Simulation summary

4H-SiC, substitutional Cl impurity at the C site (Cl_C), 4H host, defect with charge 0 and Cs point-group symmetry | RPBE at r²SCAN's lattice | average Cl–Si bond length over 2 bonds to the defect Cl 2.276 Å